Calculated properties

| formula | symmetry | system | method | remark | result |
|---|---|---|---|---|---|
| Ge dangling bond (backed by two Si and one Ge) with N in place of the Ge near the interface of SiO2 on relaxed Si0.25Ge0.75(001) | - | 0.9 Å from interface 1 on the Si$_{0.25}$Ge$_{0.75}$ side | HSE | one site in one model | M$_{tot}$ (spin) for charge state 0 0.00 Bohr magnetons; shortest interatomic distance from the N atom to a bonded neighbour, Si, charge state 0 1.765 angstrom; q$_{IAO}$(N), charge state 0 -0.97 e |
| the reaction Si(CH3)2* → SiCH3* + CH3* on Pt(111) | - | - | RPBE//rev-vdW-DF2 | not checked against measurements | ΔE$_r$ (each adsorbed species calculated separately) -0.40 eV |
| diffusion of the O interstitial or interstitialcy along the Σ11 (113)[1-10] symmetric tilt grain boundary in rock-salt TiN | - | - | r²SCAN | not checked against measurements | ΔE$_{seg}$ (reference: same defect in bulk TiN, negative = segregation favored) -6.40 eV |
| Ir | Fm-3m | adsorbed atomic H on the (111) surface, unreconstructed, with the B step (close-packed, with a triangular microfacet), on the vicinal (332) surface with terraces 12.5 Å wide, one H per 8.1 Å of step, with H at the step, bonded to 1 Ir of the step's edge | r2SCAN+rVV10 on rescaled PBEsol geometries | not checked against measurements | relative energy ΔE with respect to the most favorable terrace site -0.04 eV |